Calculated properties

Within DFT-PBEsol, AlBSb2 in P-4m2, no. 115 is found to have a cell length a of 3.982 Å, a unit-cell edge length c of 5.885 Å, a density of 5.005 g/cc, a mean nearest-neighbour (NN) spacing of 2.417 Å and an average distance d_avg from Sb to the 4 nearest atoms of 2.482 Å.